Calculated properties

HSE06 run on YPtZnAl2 in I4mm finished: computed E_g = 0.0 eV
PBEsol run on triclinic Y₂Pt₂Sn₃ in P-1 finished: electronic DOS in a window of about ±0.4 eV centered on the Fermi energy = 0.523 states/eV per atom
HSE06 run on monoclinic FeTa₂O₆ in C2/m finished: ΔH_f = -2.6 eV atom⁻¹
vdW-DF2 run on monoclinic YSc₄ in C2/m, neutral Sc vacancy, calculated in a cell of 30 atoms finished: electronic DOS in a window of about ±0.4 eV centered on the Fermi energy = 1.867 states/eV per atom
r2SCAN+D3(BJ) run on trigonal TaPt₃Se₆Te₂ in P3m1 finished: lattice constant a = 3.730 Å, lattice parameter c = 23.09 Å
r2SCAN run on CuSn2GaO4 in C2/m, neutral Cu-on-Sn antisite, 32-atom cell finished: mean outward relaxation of the nearest neighbours around the defect = 0.012 Å, maximum change in position of a host atom = 0.150 Å
PBEsol run on CaMg2Cu4 in I4/mmm, (100) surface, 6.6 Å film finished: surface energy per unit area = 1.3 J/m^2
PBEsol run on tetragonal Y₄ScCu₅(110) in P4/mmm, film 9.6 angstroms in thickness finished: surface energy per unit area = 1.2 J/m^2